DFT results

With r2SCAN meta-GGA, we obtain for ScW4Mo5 (P4/mmm) a plasma frequency of 4.40 eV, a rms Fermi velocity of 4.78 ×10⁵ m/s, a resistivity times mean free path of 13.3 ×10⁻¹⁶ Ω m², a lowest plasma frequency of 2.43 eV, a highest plasma frequency of 5.11 eV and a resistivity times mean free path along best axis of 9.94 ×10⁻¹⁶ Ω m². Calculations on TaSn2 (I4/mcm, tetragonal) with r2SCAN meta-GGA yield a plasma frequency of 5.18 eV, a rms Fermi velocity of 6.11 ×10⁵ m/s, a resistivity times mean free path of 12.3 ×10⁻¹⁶ Ω m², a lowest plasma frequency of 4.96 eV, a highest plasma frequency of 5.58 eV and a resistivity times mean free path along best axis of 11.3 ×10⁻¹⁶ Ω m².